Computed values

Ag3PO4 (P-3m1), permittivity: HSE06 | an optimally tuned hybrid (PBE-based, from HSE06's permittivity, with a spin-orbit correction) | calculated excess of the least direct gap over the band gap, by the optimally tuned hybrid 0.76 eV
BaP3 (P21/c) | HSE06 hybrid DFT | calculated band gap 2.1 eV
Sc2ZrN3 (Immm) | r2SCAN meta-GGA | net magnetic moment 0.0 μB/atom
Mg2Al (P63/mmc) | r2SCAN meta-GGA | density 2.05 g/cm³ | energy above competing phases 76 meV/atom | cohesive energy 2.28 eV/atom | states at Fermi level 0.41 per eV per atom
CaPbTi2O6 (Amm2) | r2SCAN meta-GGA | net magnetic moment 0.0 μB/atom
Y3ThFe8 (R3m) | r2SCAN meta-GGA | largest atomic moment 2.61 μB | magnetisation 0.89 T | size of the spin polarisation at Fermi level 65 % | lead of parallel spins over the best other order 74 meV per magnetic atom
ScInS2 (P63/mmc) | DD-RSH-CAM with spin-orbit coupling | calculated excess of the least direct gap over the band gap by DD-RSH-CAM 1.27 eV
VSn2 (Fddd), u: 5.9, double counting: fixed, bands: pbesol, kelvin: 600 | PBEsol+DMFT at 600 K with U = 5.9 eV and a fixed double counting | magnetic ions' share of the states at the poorer edge of the gap by DMFT, taken as 0 if there is no gap or a wide band sets it 0.00 %
MgGa2SnN4 (Pc) | r2SCAN meta-GGA | calculated band gap 1.8 eV
W3Mo (Fm-3m) | r2SCAN meta-GGA | volume 16 Å³/atom
AsSeS (C2/m) | G0W0 from r2SCAN (with r2SCAN's spin-orbit coupling added) | calculated least direct gap by G0W0 with spin-orbit coupling 0.99 eV | calculated excess of the least direct gap over the band gap by G0W0 with spin-orbit coupling 0.30 eV
Ca3Ga(BO3)3 (R-3) | derived from the RPA on the volume (on r2SCAN's orbitals) | density by the RPA 3.62 g/cm³